Calculated properties

Ca2AuGa5(010) surface (No. 63) was studied in r2SCAN (remark: on (010), next to Ca and Ga), where its r2SCAN E_act for H2_ads dissociation equals 0.61 eV, its r²SCAN barrier height Eb for dissociative chemisorption of gaseous H2 equals 0.488 eV, its EFS(H2 dissociation, adjacent fragments, r²SCAN) equals 0.03 eV and its r2SCAN transition-state energy for H2 dissociation equals 0.49 eV.
Within r2SCAN+U, Ca15Cu16CrO32 (No. 12) is found to have an atomic volume of 12 Å^3/atom.
Sr7Co6O19 (No. 13) was studied in HSE06, where its theoretical bandgap equals 2.2 eV.
Fe12Rh (R-3) was studied in r2SCAN, where its atomic volume equals 12 Å^3/atom.
NaY(SO4)2 (No. 82) was studied in HSE06, where its theoretical direct gap Eg^dir equals 7.13 eV.
YPtSb (No. 216) was studied in r2SCAN, where its shear elastic modulus equals 53 GPa and its Young's modulus equals 136 GPa.
Sc6Co2Al(101) surface (No. 71) was studied in r2SCAN, where its specific surface energy equals 1.5 J m-2.
ZrGaGe(112) surface (No. 141) was studied in r2SCAN, where its E_vac − EF equals 4.2 eV.
P in an interstitial position (P(i)) in Pt2Ge3 (No. 62) was studied in r2SCAN, where its ΔV_rel(P_i) equals 20.6 Å³ and its change in total cell magnetisation on addition of one phosphorus atom equals 0.00 μB.
Y2Fe3Al (No. 166) was studied in r2SCAN, where its atomic volume equals 18 Å^3/atom.
half-Heusler TiPdSb (spin-restricted) was studied in r2SCAN+rVV10, where its ΔEf equals -0.5 eV/atom.
Cl on O's site in BaSr2O3 (P-3m1) was studied in a hydrogen-like model (on r2SCAN's band mass) (remark: a hydrogen-like estimate), where its donor ionization energy equals 0.01 eV and its ionization energy of the deepest defect level, measured from the nearer band edge equals 0.01 eV.